{"compound": "dimagnesium silicate", "space_group": "P-3m1", "system": "(10-10) biaxial strain, ε_∥ = +3%, ε_⊥ = 0", "method": "rigid-ion Morse (force field)", "lowest optical-branch frequency at the BZ center (negative for an imaginary mode) [cm-1]": 90.31}
{"compound": "Au1 In4 Ni1 Sn4", "space_group": "C2", "method": "PET-OMat-S (machine-learned potential)", "lowest optical-branch frequency at the BZ center (negative for an imaginary mode) [cm-1]": 39.52}